Simulation summary

Compound & Symmetry & System & Functional & Density of states N(E) averaged over approximately E$_F$ ± 0.4 eV [states/eV per atom] \\
\hline
ordered Mg$_{0.5}$Zn$_{0.5}$Ag & Fm$\bar{3}$m & Pb$_{Mg}$, 1 in every 8 substituted & r²SCAN & 0.249 \\